Simulation summary

HfZrSO (P3m1), 1 + 1 superlattice
functional: GGA-PBE
volume: 14.8 Å³/atom